Calculated properties

Ti$_{5}$MoSe$_{8}$ [Pm], middle pair | HSEsol | density of states within about 0.4 eV of the Fermi level: 0.374 states/eV per atom